Calculated properties

With r²SCAN+rVV10, we obtain for SrMoF$_6$ [No. 166] a density of states within about 0.2 eV of the Fermi level of 0.733 states/eV per atom, a spin polarisation near the Fermi level of 100 % and a largest spin moment on one atom of 1.734 μB.

With TM, we obtain for Ru2FeAl [Fm-3m] (+1.6% biaxial strain in the (110) plane) (remark: not the ground state) a density of states within about 0.2 eV of the Fermi level of 0.678 states/eV per atom, a mean Fermi velocity of 3.144 10⁵ m/s, a spin polarisation near the Fermi level of 72.23 % and a largest spin moment on one atom of 2.708 μB.

Calculations on MgCd$_2$Sn$_2$Te$_5$ [No. 166] with revTPSS yield a density of states within about 0.2 eV of the Fermi level of 0.119 states/eV per atom.

With AM05, we obtain for Li$_3$RhO$_4$ [No. 139] a density of states within about 0.2 eV of the Fermi level of 0.594 states/eV per atom, a spin polarisation near the Fermi level of 72.20 % and a largest spin moment on one atom of 0.916 μB.

Calculations on Mn$_3$Nb$_2$Ru$_3$ [No. 65] with DFT-PBEsol yield a density of states within about 0.2 eV of the Fermi level of 0.598 states/eV per atom, a spin polarisation near the Fermi level of 50.40 % and a largest spin moment on one atom of 3.097 μB.

Calculations on TiNbWRu$_3$ [No. 99] with WC yield a density of states within about 0.2 eV of the Fermi level of 0.894 states/eV per atom.

With r²SCAN+rVV10+SOC, we obtain for Cd$_8$Ge [No. 139] a density of states within about 0.2 eV of the Fermi level of 0.272 states/eV per atom.

With optB88-vdW, we obtain for TiCu$_2$Ga$_5$ [No. 139] a density of states within about 0.2 eV of the Fermi level of 0.330 states/eV per atom.